Simulation summary

With r2SCAN+rVV10, we obtain for atomic H adsorbed on fluorinated α-Al2O3(0001), with 15.3 bridging F per nm² (at an adsorbate coverage of 0.73 per square nanometre) an E_def,surf of 0.00 eV, an interaction energy (E_int) of the distorted fragments, adsorbate and surface of -0.04 eV, an Ec^nl contribution to E_ads of -0.03 eV, a change in zero-point vibrational energy on adsorption of 0.02 eV and a maximum adsorbate vibrational wavenumber (harmonic approximation) of 187 1/cm.
Calculations on Al(OEt)3 adsorbed on bare Cu(111) (molecularly adsorbed at 0.67 per nm²) with r2SCAN+rVV10 yield an E_def,surf of 0.11 eV, an adsorbate strain energy (distortion/interaction analysis) of 1.19 eV, an interaction energy (E_int) of the distorted fragments, adsorbate and surface of -3.39 eV and an Ec^nl contribution to E_ads of -0.80 eV.
With r2SCAN+rVV10, we obtain for HfCl4 on the bare nickel (100) surface (molecularly adsorbed at 1.04 per nm²) an E_def,surf of 0.53 eV, an adsorbate strain energy (distortion/interaction analysis) of 2.89 eV, an interaction energy (E_int) of the distorted fragments, adsorbate and surface of -6.45 eV, an Ec^nl contribution to E_ads of -0.76 eV, a change in zero-point vibrational energy on adsorption of 0.02 eV and a maximum adsorbate vibrational wavenumber (harmonic approximation) of 305 1/cm.
With r2SCAN+rVV10, we obtain for atomic N adsorbed on amorphous SiO2 with 4.1 Si-CH3 per nm² (at an adsorbate coverage of 0.69 per square nanometre) (remark: one small patch, and a learned potential made the glass; at best metastable, as a reacted form is lower in r2SCAN+rVV10; a bond of the surface opens) an E_def,surf of 3.41 eV, an interaction energy (E_int) of the distorted fragments, adsorbate and surface of -4.29 eV, an Ec^nl contribution to E_ads of -0.08 eV, a change in zero-point vibrational energy on adsorption of 0.10 eV and a maximum adsorbate vibrational wavenumber (harmonic approximation) of 1063 1/cm.